SiO2(101) (α-cristobalite, 4.9 single silanols/nm²), reaction Y-O-H* + Ti(OMe)4 → Y-O-Ti(OMe)3* + MeOH (next cycle's ligand exchange; following O-H* + YCp3 → O-Y(C5H5)2* + CpH and then O-Y(C5H5)2* + H2O → O-Y(C5H5)(OH)* + CpH and then O-Y(C5H5)(OH)* + H2O → O-Y(OH)2* + CpH; the grafted Y is bonded to three O and one OH of the surface), simulation cell of area 1.63 nm² | rev-vdW-DF2//r2SCAN+rVV10 (remark: r2SCAN+rVV10 missed its lab check on barriers; a surface group had already gained or lost an atom, unlike in the equation; the reference surface relaxed to a lower form; the starting fragment isn't quite the equation's) | E(TS) − E(adsorbed reactants): 0.81 eV | transition-state energy relative to the separated reactants: -1.30 eV | activation barrier for the reverse reaction, starting from the adsorbed products: 0.16 eV | overall activation energy (maximum energy increase from any state to any later state, including desorption): 1.15 eV